Calculated properties

MgLaAgSiGe (space group C222₁) was studied in HSE, where its density of states N(E) averaged over approximately EF ± 0.4 eV equals 0.351 states/eV per atom, its frequency of the highest optical mode at Γ in the computed cell equals 350.8 cm^-1 and its mixing energy relative to MgLaAgSi₂ and MgLaAgGe₂ in the I4̄m2 structure equals 3.280 meV per atom. HfAu₄Zn (space group P1̄) was studied in HSE, where its calculated band-gap energy equals 0.00 eV. Within DFT-LDA, Nb2VAu9 (space group P-3m1) is found to have a net magnetic moment μ of 0.58 Bohr magnetons per atom. Within GGA-PBEsol, LaNiCuSi (space group P6₃mc) is found to have a volume per atom of 17.6 Å^3/atom. Al₂SSe₂ (space group Cm) (at the lattice parameters of Ga₂SSe₂) was studied in DFT-LDA, where its calculated band-gap energy equals 1.04 eV. Within LAK, GaO (space group Imm2) (+0.5% uniaxial strain along [010]) is found to have a calculated direct band gap of 2.076 eV. SrCuSi (space group P6₃/mmc) was studied in r²SCAN (remark: without LO-TO splitting), where its maximum zone-center phonon frequency (no LO-TO splitting) equals 304 cm^-1. Within r²SCAN+rVV10, Ti₂SSe₂Te (space group P3m1) is found to have a volume per atom of 22.7 Å^3/atom. Zr₂Co (space group I4/mcm) was studied in MACE-MPA-0 (machine-learned potential) (remark: without LO-TO splitting), where its maximum zone-center phonon frequency (no LO-TO splitting) equals 178 cm^-1. Ag₂SnSeTe₂ (space group Cmc2₁) was studied in PET-OMat-S (machine-learned potential), where its enthalpy of formation equals -0.18 eV atom⁻¹. Within GGA-PBEsol, CaY₂Ru (space group P4/mmm) is found to have a C33 of 68.16 GPa, a C44 of 18.29 GPa, a polarization-averaged intraband plasma energy of 3.082 eV, a basal-plane Drude plasma energy ħω_p of 2.756 eV, a c-axis Drude plasma frequency of 3.648 eV and an orientationally averaged ρλ figure of merit of 21.72 10⁻¹⁶ Ω m². ZnTiN2 (space group I-42d) was studied in PET-MAD-S 1.6 (machine-learned potential), where its bulk modulus B0 equals 166 GPa. Hf₂AlO (space group P6₃/mmc) was studied in HSE12, where its calculated band-gap energy equals 0.00 eV. Sr₄ZnMg (space group P4/mmm) was studied in r²SCAN+SOC, where its enthalpy of formation equals -0.07 eV atom⁻¹. Within HSE, FrCs2TaO4 (space group I-42m) is found to have a calculated band-gap energy of 4.54 eV. AgZnAlS3 (space group Cm) was studied in HSE (remark: without LO-TO splitting), where its maximum zone-center phonon frequency (no LO-TO splitting) equals 480 cm^-1.